crystal & case & theory & remark & reaction threshold energy from thermochemistry at 0 K [eV] \\
\hline
the gas-phase dissociative ionization e⁻ + Mo(MeCp)(CO)2 → Mo(MeCp)(CO) + CO⁺ + 2 e⁻ & - & ωB97M-V//ωB97X-D3(BJ) & not checked against measurements; a ground state's spin is unsure & 16.17 \\
the gas-phase dissociative ionization e⁻ + C6F12O → CF3CFC(O)CF(CF3)2 + F⁺ + 2 e⁻ & parent molecule: perfluoro(2-methyl-3-pentanone) & r2SCAN-D4//ωB97X-D3(BJ) & - & 21.84 \\
GeCl$_{2}$(OSiH$_{3}$) + Cl⁻ channel of DEA to gaseous GeCl$_{3}$(OSiH$_{3}$) & - & r2SCAN-D4//ωB97X-D3(BJ) & not checked against measurements & 0.22 \\
gas-phase dissociative ionization e⁻ + RuMe(CO)2 → RuMe(CO)⁺ + CO + 2 e⁻ & - & CCSD(T)//ωB97X-D3(BJ) & not checked against measurements & 9.15 \\
gas-phase dissociative ionization e⁻ + SnMe(NH2) → Sn(NH2) + CH3⁺ + 2 e⁻ & - & r2SCAN-D4//ωB97X-D3(BJ) & not checked against measurements & 12.41 \\
the gas-phase dissociative ionization e⁻ + CoOF → CoO + F⁺ + 2 e⁻ & - & B2GP-PLYP-D3(BJ)//ωB97X-D3(BJ) & not checked against measurements; spin-contaminated & 23.06 \\
gas-phase dissociative electron attachment e⁻ + S2 → S⁻ + S & parent molecule: disulfur & PBE0-D3(BJ)//ωB97X-D3(BJ) & not checked against measurements & 2.53 \\
gas-phase EI fragmentation of Ir(allyl) giving [allyl]⁺ + Ir + 2e⁻ & - & ωB97M-V//ωB97X-D3(BJ) & not checked against measurements; unsure, as CCSD(T) disagrees; includes a large, rough spin-orbit shift & 10.92 \\
dissociative electron attachment to gas-phase ZrF$_{4}$(PH$_{3}$) yielding ZrF$_{3}$(PH$_{3}$)⁻ + F & - & r2SCAN-D4//ωB97X-D3(BJ) & not checked against measurements; a ground state's spin is unsure & 6.08 \\
gas-phase electron-impact dissociative ionization e + CHFClBr → CHFCl⁺ + Br + 2e & - & B2GP-PLYP-D3(BJ)//ωB97X-D3(BJ) & this method's mean absolute error is over its lab check's limit & 11.07 \\
gas-phase electron-impact dissociative ionization IrCl(OH) + e⁻ → Cl⁺ + Ir(OH) + 2e⁻ & - & CCSD(T)//ωB97X-D3(BJ) & not checked against measurements & 16.87 \\
gas-phase dissociative ionization e⁻ + HfCp(OH)2 → HfCp(OH) + OH⁺ + 2 e⁻ & - & r2SCAN-D4//ωB97X-D3(BJ) & not checked against measurements & 18.59 \\
gas-phase dissociative ionization e⁻ + Mo(iPrCp)H2 → MoH2⁺ (rearranged) + iPrCp + 2 e⁻ & - & ωB97M-V//ωB97X-D3(BJ) & not checked against measurements & 10.51 \\
the gas-phase ion-pair formation e⁻ + InMe2(GeH3) → InMe2⁺ + GeH3⁻ + e⁻ & - & PBE0-D3(BJ)//ωB97X-D3(BJ) & not checked against measurements & 6.81 \\
gas-phase ion-pair formation e⁻ + Ta(OMe) → Ta⁺ + OCH3⁻ + e⁻ & - & CCSD(T)//ωB97X-D3(BJ) & not checked against measurements; spin-contaminated; an atom's spin-orbit lowering may be too small & 10.53 \\
dissociative electron attachment to gas-phase GeF$_{4}$ yielding GeF$_{3}$⁻ + F & - & ωB97M-V//ωB97X-D3(BJ) & not checked against measurements & 1.39 \\